Relaxed structures from a DFT study of the aqueous cleavage of the Ge-Ge bond of Ge(GeH3)2(OH)-GeH3 (a cluster model of germanium) by water (helped by NH3); 3 further explicit waters

They can include metastable forms and fragments. Learned potentials proposed many of the starting structures.

The reactants' complex (4 Ge, 21 H, 1 N and 5 O atoms, singlet), relaxed in B3LYP-D4 in a continuum of water:
31
pbc="F F F"
O 0.588 -0.55 -0.059
Ge -1.205 -0.343 0.369
Ge -1.51 -1.512 2.494
Ge -2.439 -1.337 -1.492
Ge -1.521 2.072 0.544
O 0.968 0.435 -2.533
N 1.143 -3.194 -0.026
O 2.949 2.979 0.382
O 2.156 0.672 1.766
O 1.33 3.074 -1.914
H 0.826 -1.54 -0.058
H -1.216 -3.018 2.329
H -2.959 -1.346 2.998
H -0.549 -0.939 3.556
H -2.135 -2.846 -1.598
H -2.023 -0.662 -2.817
H -3.959 -1.153 -1.303
H -0.39 2.71 1.374
H -1.547 2.728 -0.852
H -2.869 2.352 1.237
H 0.852 0.039 -1.627
H 0.46 3.407 -1.644
H 0.301 -3.72 -0.275
H 1.421 -3.511 0.906
H 1.878 -3.49 -0.671
H 0.123 0.267 -2.979
H 2.369 3.006 -0.412
H 1.577 0.206 1.105
H 1.559 0.897 2.495
H 2.658 2.182 0.88
H 1.165 2.132 -2.173

The products' complex (4 Ge, 21 H, 1 N and 5 O atoms, singlet), relaxed in B3LYP-D4 in a continuum of water:
31
pbc="F F F"
O -0.054 0.34 -0.917
Ge 0.431 -0.263 0.731
Ge -1.18 -1.89 1.591
Ge 2.817 -0.762 0.53
Ge -0.046 -2.913 -2.316
O 1.483 2.424 -1.622
N -2.712 0.832 -0.923
O 2.017 3.079 0.981
O 0.208 1.174 1.85
O -2.446 1.794 2.112
H -1.054 0.518 -0.971
H -2.551 -1.689 0.922
H -1.322 -1.687 3.112
H -0.685 -3.321 1.316
H 3.089 -2.232 0.899
H 3.614 0.152 1.481
H 3.273 -0.51 -0.919
H 1.022 -2.782 -1.218
H 0.274 -1.941 -3.465
H -0.046 -4.356 -2.856
H 2.237 2.067 -2.114
H -2.79 1.077 2.666
H -3.288 -0.004 -1.044
H -3.066 1.536 -1.574
H -2.878 1.181 0.027
H 0.904 1.637 -1.425
H 1.915 2.874 0.016
H -1.429 -2.587 -1.731
H 0.839 1.898 1.612
H 2.899 2.752 1.213
H -1.478 1.601 2.033

An intermediate (4 Ge, 21 H, 1 N and 5 O atoms, singlet), relaxed in B3LYP-D4 in a continuum of water:
31
pbc="F F F"
O -1.294 -2.035 1.085
Ge 0.123 -0.641 0.787
Ge -1.612 1.07 0.96
Ge 1.386 -1.054 2.836
Ge 1.079 -1.717 -1.189
O 1.505 1.061 0.323
N 0.565 1.935 -2.003
O -1.882 0.511 -2.532
O -2.491 -1.897 -1.303
O 1.443 2.688 2.415
H -0.891 -2.909 1.203
H -2.978 0.552 0.462
H -1.781 1.431 2.454
H -1.287 2.375 0.206
H 2.905 -0.872 2.613
H 1.156 -2.489 3.368
H 0.967 -0.076 3.96
H 2.622 -1.734 -1.059
H 0.748 -0.999 -2.514
H 0.605 -3.184 -1.319
H -2.067 -2.004 -0.4
H 2.411 0.73 0.236
H 0.346 2.934 -1.951
H -0.309 1.402 -2.201
H 1.232 1.784 -2.765
H -1.953 0.313 -3.477
H -2.064 -0.351 -2.08
H 0.994 1.599 -1.061
H -2.12 -2.615 -1.836
H 1.471 2.066 1.626
H 1.169 2.125 3.154

An intermediate (4 Ge, 21 H, 1 N and 5 O atoms, singlet), relaxed in B3LYP-D4 in a continuum of water:
31
pbc="F F F"
O 0.165 1.468 0.426
Ge 1.287 0.26 1.228
Ge 1.297 0.932 3.576
Ge 3.325 -0.012 -0.09
Ge 0.448 1.414 -2.91
O -1.963 -1.221 2.398
N -0.362 -1.923 -1.514
O -2.645 -0.285 -1.859
O -2.43 0.845 0.656
O 0.446 -1.363 1.074
H 0.316 1.519 -0.561
H 2.112 2.228 3.735
H 1.934 -0.181 4.428
H -0.151 1.175 4.042
H 3.022 -0.873 -1.329
H 4.391 -0.715 0.774
H 3.849 1.367 -0.525
H 0.901 -0.021 -3.469
H -1.027 1.315 -3.551
H 1.057 2.231 -4.143
H -0.393 -1.387 1.6
H -2.553 -1.961 2.192
H -0.025 -1.755 -0.529
H 0.33 -1.555 -2.18
H -1.261 -1.405 -1.659
H -2.953 1.624 0.898
H -2.648 0.172 -0.984
H -2.269 -0.479 1.821
H -1.482 1.155 0.6
H -2.223 0.352 -2.466
H -0.496 -2.924 -1.679
